Calculated properties

monoclinic HfO₂(001) after amination to coverages of 3.8 nm⁻² bridging NH₂ and 3.8 nm⁻² bridging OH, bis(ethylcyclopentadienyl)ruthenium adsorbed, surface cell area 1.06 nm², p = 10 Pa
functional: transition-state theory on ωB97M-V//r2SCAN+rVV10
remark: not checked against measurements; crowded by its periodic images; the slab has a lower form
log10 θ_eq of the intact molecule at 250 °C, neglecting reactions: -4.1